Simulation summary

With DFT (LDA), we obtain for a Pb atom occupying an Al lattice site in Al₂Ti₅Zn in C2/m (on 1 of 8 sublattice sites) a density of states within about 0.4 eV of the Fermi energy of 1.038 states/eV per atom.
With DFT-r2SCAN, we obtain for the (010) surface of Ca2RhGeSn in C2/m (4.4 Å film) an electron work function of 3.28 eV.